Calculated properties

DFT (LDA) predicts that Ag2InSn (space group P-6m2) has a density of electronic states g(E) within roughly 0.2 eV on either side of the Fermi level of 0.365 states/eV per atom.
AM05 predicts that HgN2Ti2 (space group P4mm) (under an applied pressure of 10 GPa) has a density of electronic states g(E) within roughly 0.2 eV on either side of the Fermi level of 0.392 states/eV per atom.
DFT-PBEsol gives NbO6Sr2Zr (space group P4/mmm) a density of electronic states g(E) within roughly 0.2 eV on either side of the Fermi level of 0.239 states/eV per atom.
DFT-PBEsol gives CN3Zr4 (space group Pm-3m) (-1.2% biaxial strain parallel to (001)) a density of electronic states g(E) within roughly 0.2 eV on either side of the Fermi level of 0.284 states/eV per atom, a strain energy per atom of 7.224 meV/atom and a mean in-plane stress (negative in compression) of -8.292 GPa.